[r²SCAN+D3(BJ)] GdFClI [R3m]: softest optical mode frequency at q = 0 (negative if unstable) = 81.55 cm-1